amorphous ternary oxide containing indium and zinc in a mole ratio of 1 to 3, O atom (bonded to 2 In and 1 Zn; 3.20 Å from the defect) at an O vacancy (charge +2; the missing O was bonded to 4 Zn; nearest metals Zn at 1.9 Å, Zn at 2.1 Å, Zn at 2.4 Å, Zn at 2.9 Å and Zn at 2.9 Å) by DFT (r2SCAN) (remark: not checked against measurements; a learned potential made the glass; without the cell's charged background, about 0.2 eV higher per unit of positive charge; with the core hole its sign may differ) => initial-state O 1s binding-energy shift (relative to its element's mean in the defect-free film) -0.27 eV, initial-state O 1s binding-energy shift (relative to the same atom without the defect) -0.14 eV
protolytic elimination of HCl from Rh(OH)2Cl + H2O to form Rh(OH)3 in the gas phase by PW6B95-D3(BJ)//ωB97X-D3(BJ) (remark: the same calculation in ωB97M-V missed its lab check on transition metals' reaction enthalpies) => reaction enthalpy at 298 K 65.3 kJ/mol
tetragonal hafnium orthosilicate (HfSiO4) [#141], Au_Hf center by DD-RSH-CAM (remark: spin-orbit coupling matters here, and is left out; less sure for a partly filled d or f shell) => transition level above valence band (0/-1) 2.48 eV, transition level below conduction band (0/-1) 6.42 eV, transition level above valence band (-1/-2) 3.30 eV, transition level below conduction band (-1/-2) 5.59 eV, transition level above valence band (-2/-3) 5.69 eV, transition level below conduction band (-2/-3) 3.20 eV
amorphous In-Ga-Zn oxide (In:Ga:Zn = 1:1:4), Zn atom (neighbours O at 1.93, 1.94 and 2.05 Å; H at 1.86 Å; nearest metal Zn at 2.91 Å; 1.86 Å from the defect) at an O vacancy holding one H (charge +1; as H on metal; the missing O was bonded to 2 In and 2 Zn; nearest metals In at 1.9 Å, Zn at 2.0 Å, Zn at 2.2 Å, In at 3.0 Å and Ga at 3.0 Å) by r2SCAN ΔSCF (remark: not checked against measurements; a learned potential made the glass; without the cell's charged background, about 0.2 eV higher per unit of positive charge) => core-level Zn 2p binding-energy shift (relative to its element's mean in the defect-free film) 0.78 eV
reaction AlH3Cl* → AlH3* + Cl* on Al-terminated D023-ZrAl3(110) by harmonic transition-state theory on r2SCAN+rVV10//rev-vdW-DF2 (remark: the same calculation in rev-vdW-DF2 missed its lab check on barriers) => log10 of the forward rate constant in s⁻¹ (200 °C) 10.8, log10 of the forward rate constant in s⁻¹ (300 °C) 11.1, log10 of the forward rate constant in s⁻¹ (400 °C) 11.4, log10 of the backward rate constant in s⁻¹ (300 °C, per site at unit coverages) 7.9
atomic nitrogen on Ru(10-11), 7 N adatoms per cell (10.6 nm⁻²), the most weakly bound one in its preferred site while the rest remain adsorbed by rev-vdW-DF2 (remark: metastable, as a structure with two adatoms bonded lies lower) => largest displacement of a host atom (in the cell, from all its N atoms together) 0.20 Å, strain energy of the host lattice (in the cell, from all its N atoms together) 1.33 eV
cubic purple gold (AuAl2) [#225], freestanding [100]-oriented nanowire, 0.83 nm in diameter,, Al12Au6 per period, 18 atoms in total by DFT (r2SCAN) => mean change in bond length on relaxing from the ideal cut -0.9 %, largest distance between nuclei across the wire 7.1 Å
4H-silicon carbide, O_i–Ga_Si center, 4H polytype, charge 0, spin 1/2, on the quasi-cubic site of Si, about Cs symmetry, nucleus: Si with 4 C at 1.81 to 1.88 Å, 1.81 Å from the atom with the most spin, mean of 2 alike by hybrid DFT (HSE06) (remark: the isotropic part lacks core polarization) => principal ²⁹Si hyperfine value (smallest in size) 31.1 MHz, principal ²⁹Si hyperfine value (middle in size) 32.2 MHz, principal ²⁹Si hyperfine value (largest in size) 34.3 MHz
hexagonal lanthanum(III) oxide [#164], Zr_La–N_O center, charge -2, on the O site with 6 La at 2.73 Å, atom: O with 3 La at 2.40 to 2.56 Å and 1 Zr at 2.41 Å, 2.4 Å from the defect by r2SCAN ΔSCF (remark: such values missed their lab check) => core-level O 1s binding-energy shift (relative to the same site in the perfect crystal) -0.47 eV, core-level O 1s binding-energy shift (relative to the mean over O's sites in the perfect crystal) -0.34 eV, initial-state part of the O 1s shift (relative to the same site in the perfect crystal) -0.27 eV, final-state (screening) part of the O 1s shift (relative to the same site in the perfect crystal) -0.20 eV
N-doped Pca2₁ ZrO2 with N substituting on 3.12% of the anion sublattice and compensating O vacancies on 1.56% of O sites, (111) film strained +2% biaxially, Zr32O61N2 model cell, polarization reversed uniformly by way of the tetragonal structure by r2SCAN+rVV10 (remark: not checked against measurements; probably an upper bound; the tetragonal structure is distorted) => switching barrier 22.1 meV per formula unit
C [Fd-3m], Sn on C's site next to interstitial C, charge +1, Cs symmetry, local vibrational mode: the 2nd highest of 4 found about its light atoms by DFT (r2SCAN) (remark: the defect has a further local mode, which wasn't calculated) => share of the mode's kinetic energy (on the defect's C) 0.50, share of the mode's kinetic energy (on a C 1.37 Å from the defect's C) 0.19, share of the mode's kinetic energy (on a C 1.31 Å from the defect's C) 0.18, share of the mode's kinetic energy (on a C 1.34 Å from the defect's C) 0.11, angle of the motion from a ⟨111⟩ direction (for the defect's C) 11 degrees
first intermediate in the aqueous cleavage of the Si-O bond of Si(OH)3-OAs(OH)2 (a cluster model of arsenic-doped oxide) by HF2⁻ with NH4⁺, 3 further explicit waters, etchant at 1 mol/L, its parts already together, associative path; at this point: adduct by B3LYP-D4/C-PCM => Si-O distance (bond to the leaving group) 1.664 Å, Si-F distance (new bond) 1.745 Å, angle between the new bond and the bond to the leaving group 92 degrees
individual Si atom on the (100) surface of W by transition-state theory on RPBE with r2SCAN+rVV10's prefactor (remark: the same calculation in r2SCAN+rVV10 missed its lab check on barriers; the prefactor is assumed, and may be tenfold off) => rate per path of exchange with a surface atom (25 °C) 1.2e-23 s⁻¹, rate per path of exchange with a surface atom (100 °C) 2e-16 s⁻¹, rate per path of exchange with a surface atom (250 °C) 3.3e-08 s⁻¹, rate per path of exchange with a surface atom (400 °C) 0.0012 s⁻¹
orthorhombic dinickel silicide (Ni2Si) [#62], Ag_Si center by DFT (r2SCAN) (remark: not checked against measurements) => solution energy (against bulk Ag and bulk Si) 2.56 eV
NiCl2* → NiCl* + Cl* on Ni-precovered Ni/Si-terminated NiSi(111) (7.8 Ni/nm²), surface cell area 1.16 nm² by rev-vdW-DF2 (remark: this method missed its lab check on clean surfaces' barriers; it may split as it lands; the barrier may be too high, as the path starts above the reactants' lowest state; the saddle has no imaginary mode on a rigid slab) => activation barrier from the adsorbed reactant 0.26 eV
rutile stannic oxide [#136], Pt_Sn center, charge +1, spin 1/2, about D2h symmetry, nucleus: Sn with 6 O at 2.05 to 2.16 Å, 3.73 Å from the atom with the most spin, mean of 4 alike by DD-PBE0 on HSE06 geometries (remark: the isotropic part lacks core polarization) => isotropic ¹¹⁹Sn hyperfine coupling a 41.5 MHz, axial ¹¹⁹Sn hyperfine coupling b (A∥ = a + 2b) 1.57 MHz